First-principles data

(101) surface of α-cristobalite SiO2 with 4.9 Q³ silanols/nm², band of the O-H stretch of weakly hydrogen-bonded OH bonded to Si (the higher in wavenumber of 2 such; 2 modes per cell) at the reacting site before the step Sn-O-H* + HfCl4 → Sn-O-HfCl3* + HCl (earlier: SnCl4 binds at O-H and loses Cl as HCl, then H2O replaces the grafted group's Cl with OH, releasing HCl (three times)), cell area 1.6 nm²; GGA-PBEsol (remark: such values missed their lab check in r2SCAN+rVV10); ω_harm (intensity-weighted mean): 3609 1/cm